Simulation summary

Compound & Space group & Functional & Remark & Formation energy referenced to the Fm$\bar{3}$m phases of Rb$_{2}$KScH$_{6}$ and Cs$_{2}$KScH$_{6}$ [meV atom⁻¹] \\
\hline
CsRbKScH6 & F-43m & AM05 & doubtful: it includes the strain energy of another functional's geometry & 0.786 \\